Calculated properties

Compound & Case & Method & Remark & Desorption energy of both gaseous products [eV] \\
\hline
hydroxylated monoclinic ZrO2(001) with 7.5 bridging OH per nm² & etch step *Zr + *OH + HF(g) + H2O(g) → *Zr-F + H2O(g) + H2O(g) (HF turning OH into H2O, with H2O as the proton's relay), 1.07 nm² surface cell & RPBE//r2SCAN+rVV10 & not checked against measurements; a better way to the gas may need less & 0.08 \\